Within r²SCAN, V6PdAs (Pm-3) is found to have an ε2 at 3 eV excluding the intraband (Drude) term of 19 and an ε2 at 5 eV excluding the intraband (Drude) term of 9.8.
LiZr5P6 (C2/m, #12) was studied in r²SCAN, where its shortest Li–P bond length equals 2.62 Å and its shortest Zr–P bond length equals 2.63 Å.
Ho4NiGa12 (Im-3m, #229) was studied in r²SCAN (remark: metallic, and in good metals electrons carry most of the heat), where its K/μ equals 1.45, its compressional wave velocity equals 4.46 km s⁻¹, its vt equals 2.67 km s⁻¹, its Debye-averaged speed of sound equals 2.96 km s⁻¹, its Debye temperature θD equals 337 K and its minimal lattice thermal conductivity (k_min) equals 0.80 W/m·K.
Ba2Mg3In5 (P-4m2, #115) was studied in r²SCAN, where its reflectance at 450 nm equals 60 %, its reflectance at 550 nm equals 60 %, its reflectance at 633 nm equals 59 % and its reflectance at 650 nm equals 60 %.
Within r2SCAN+U, MnP4O12 (P2_1/c, #14) is found to have a hole effective mass along the b axis of 15 m0 and an effective hole mass parallel to a of 16 m0.
Within r²SCAN, Y2Pd3ZnGe4 (P-4m2, #115) is found to have an unscreened free-electron (Drude) plasma energy of 4.59 eV, a lowest principal unscreened plasma frequency of 3.95 eV, a ħω of the lowest plasmon of 14.98 eV, a localized surface plasmon resonance quality factor −ε1/ε2 at 633 nm of 0.11, an αs (opaque sample) of 42 % and a luminous transmittance of a 10 nm thick film of 31 %.
La2AuGa4Al3 (P-4m2) was studied in r²SCAN, where its n(Ga 4s) per atom summed over filled states equals 1.0, its normalized first moment of the occupied Ga 4s projected density of states about EF equals -7.10 eV, its n(Ga 4p) per atom summed over filled states equals 2.3, its normalized first moment of the occupied Ga 4p projected density of states about EF equals -3.41 eV, its n(Al 3p) per atom summed over filled states equals 2.0 and its normalized first moment of the occupied Al 3p projected density of states about EF equals -3.89 eV.
Within r²SCAN, Zr2MoIr (Fm-3m, #225) is found to have a n(Zr 4d) per atom summed over filled states of 3.0, a normalized first moment of the occupied Zr 4d projected density of states about EF of -2.15 eV, a n(Mo 4d) per atom summed over filled states of 5.5, a normalized first moment of the occupied Mo 4d projected density of states about EF of -1.25 eV, a n(Ir 5d) per atom summed over filled states of 7.9 and a normalized first moment of the occupied Ir 5d projected density of states about EF of -3.06 eV.